With r2SCAN, we obtain for an In atom (bonded to 6 O; 3.30 Å from the defect) at an O vacancy holding two H (charge +2; as one H on metal and a hydroxyl; the missing O was bonded to 2 In and 2 Zn; nearest metals Zn at 1.9 Å, In at 2.4 Å, Zn at 2.7 Å, In at 2.7 Å and Zn at 3.1 Å) in amorphous indium zinc oxide with an atomic In:Zn ratio of 1:2 (remark: such values missed their lab check, which had only other elements; a learned potential made the glass) a ¹¹⁵In quadrupolar coupling constant C_Q of 175 MHz and a quadrupole asymmetry parameter η of 0.78. Calculations on a single Y_ad on clean NiSi(010) (standard Pnma setting, b shorter than a and c) with RPBE (remark: the same calculation in r2SCAN+rVV10 missed its lab check on barriers; the adatom is metastable, as it's lower once it enters or rearranges the surface; it may sink or react before it hops; probably depends on the cell's size; the thin slab distorts; the surface is metastable, as it has a lower form) yield an E$_{d}$ (hopping, second easiest direction) of 1.492 eV. Calculations on a Zn atom (bonded to 5 O; 3.25 Å from the defect) at interstitial H (charge +1; as a hydroxyl; nearest metals Ga at 2.5 Å, Ga at 2.5 Å, Ga at 2.8 Å, Zn at 3.1 Å and Zn at 3.3 Å) in amorphous gallium zinc oxide with an atomic Ga:Zn ratio of 5:1 with HSE06 on r2SCAN geometries (remark: such values missed their lab check; a learned potential made the glass) yield a ⁶⁷Zn quadrupole coupling constant (C_Q) of 19.6 MHz. With ωB97M-V//r2SCAN+rVV10, we obtain for AsH3 adsorbed on bare GaN(10-10) (coverage 1.01 per nm², intact) (remark: not checked against measurements) an adsorption energy (negative if bound) of -0.86 eV.